First-principles data

PBEsol gives a (10-10) film of Fe3Ga (about 13 Å thick, with Co for the outermost Fe) a net spin moment of 1.5 μB per atom.
MACE-MPA-0 (machine-learned potential) gives triclinic MgLa₂FeSeS₅ (P1) a compression modulus of 59 GPa.
PBEsol predicts that monoclinic Mg₂ZnCdS₄ (Cm) has an average high-frequency dielectric constant of 5.034 and a directionally averaged long-wavelength refractive index of 2.244.
PBEsol gives orthorhombic YSi (yttrium monosilicide) (Cmcm) a compression modulus of 92 GPa.
EV93 gives the (001) face of orthorhombic LaY₄P₅ (Immm) (10.0-Å-thick slab) a mean density of states in a window of roughly ±0.2 eV centred on EF of 0.218 states/eV per atom.
HSE06 predicts that orthorhombic TiI₂O₇ (Cmc2₁) has a calculated largest spacing between adjacent energy levels near the Fermi level of 3.945 eV and a calculated energy separation between the highest filled and lowest empty states of 3.945 eV.
PET-OMat-S (machine-learned potential) gives monoclinic RuPtRh₄Co₂Al₈ (P2/m) an average volume per atom of 13 Å³/atom.
r2SCAN gives a neutral N-on-P antisite (NP) in rhombohedral Ga₂Al₂N₃P (R3m) (32 atoms per supercell) a mean density of states in a window of roughly ±0.4 eV centred on EF of 0.034 states/eV per atom.
PBEsol gives P at the Si position (PSi) (site 1 of 4) in trigonal Ge₃Si (P3m1) (1-in-12 replacement) (remark: doubtful) a net spin magnetic moment per cell of 0.251 μB and a largest atomic spin magnetic moment of 0.021 μB.
PBEsol gives the (11-20) face of rhombohedral Sc₄PdZnGa₂ (R-3m) (11.7-Å-thick slab) a mean density of states in a window of roughly ±0.2 eV centred on EF of 0.719 states/eV per atom.
PBEsol gives orthorhombic BaTbAgTe₃ (Cmcm) (remark: not the ground state) an a of 4.466 Å, a length of lattice vector b of 14.79 Å and a c-axis lattice parameter of 11.30 Å.
mBEEF gives the neutral Ga vacancy (VGa) (next to 4 P) in orthorhombic Ga₄NP₂As (Pmm2) (32-atom host supercell, chemical potentials taken from the elemental phases) (remark: doubtful: it includes the strain energy of another functional's geometry) a formation enthalpy of 4.4 eV.
HSE06 gives Nb at the Ti position (NbTi) (next to 1 S and 5 Se) in a sheet of Hf₃Ti₂S₄Se₆ (1-in-4 replacement) a calculated largest spacing between adjacent energy levels near the Fermi level of 0.378 eV and a calculated energy separation between the highest filled and lowest empty states of 0.000 eV.
PBEsol gives tetragonal CaRh₂GeP (I4mm) an elastic tensor component C33 of 183.6 GPa, an elastic tensor component C44 of 66.88 GPa, a ν (Hill average) of 0.276, a longitudinal sound velocity vl (polycrystalline) of 5.580 km/s, a transverse elastic wave velocity in the polycrystal of 3.106 km/s and an elastic Debye temperature θD of 405.0 K.
PBEsol predicts that the (100) face of orthorhombic Cd₄ZnSTe₄ (Imm2) (6.7-Å-thick slab) has a nearest-neighbor distance averaged over all atoms of 2.644 Å and a minimum interatomic distance of 2.494 Å.
r2SCAN+D3(BJ) predicts that monoclinic SnPtO₄ (C2/m) has a calculated E_gap of 2.4 eV.
EAM (force field) gives monoclinic Pt₈PdAl₂ (C2/m) an average volume per atom of 15 Å³/atom.
HSE06 predicts that Zr3S (I-4) (remark: doubtful: it includes the strain energy of another functional's geometry) has an E_form of -0.9 eV atom⁻¹.
rVV10 predicts that Ti3S4Te2 (C2/m) has an average distance between Ti and its 5 nearest neighbours of 2.510 Å.
PBEsol predicts that monoclinic In₂GaSb₃ (C2/m) has a mean density of states in a window of roughly ±0.4 eV centred on EF of 0.580 states/eV per atom.
r2SCAN predicts that In substituting for Ga (site 1 of 2) in Cu11Ga3 (Pm) (1 in 6) has an a of 4.455 Å, a length of lattice vector b of 4.226 Å, a c-axis lattice parameter of 9.385 Å, an avg. dopant–NN distance (12 neighbors) of 2.659 Å and a change in average atomic volume of 2.042 %.
HSE06 predicts that B at the Be position (BBe) in cubic Be₃ZnTe₄ (P-43m) (4.17% B doping) has a calculated largest spacing between adjacent energy levels near the Fermi level of 2.087 eV and a calculated energy separation between the highest filled and lowest empty states of 0.000 eV.
PBEsol predicts that monoclinic Li₂TlAsSe₃S (Cm) has an average volume per atom of 24 Å³/atom.
r2SCAN predicts that Si at the As position (SiAs) in rhombohedral Sr₂YAsO₆ (R-3) (1-in-4 replacement) has a ΔE_sub of -2.2 eV.